First-principles data

Within r2SCAN+rVV10 on r2SCAN geometries, cleavage through a sheet of Os on Rh sites in the (111) plane of elemental rhodium [Fm-3m] (Os coverage 4.0 atoms nm⁻² or 1 per 4 primitive 1×1 cells, no net cell charge, cleavage through a 2.19 Å interlayer gap) (remark: not checked against measurements; r2SCAN probably overstates the clean faces' magnetism) is found to have a change in the rigid work of separation per Os atom (from the pure crystal's) of 0.50 eV, a peak traction (in rigid separation, estimated at r2SCAN's peak opening) of 39.8 GPa and a relative change in the peak traction (from the pure crystal's, estimated at r2SCAN's peak opening) of 7.3 %.